First-principles data

When H interstitial in low-density amorphous InGaZnO4 (5.24 g/cm³) (averaged over 6 sites with the hydroxyl O coordinated by 2 In and 1 Zn) is calculated with DFT-HSE06 (remark: a learned potential made the glass; not checked against measurements), the lowest single-step proton hopping barrier between O atoms, charge state +1 is 0.82 eV.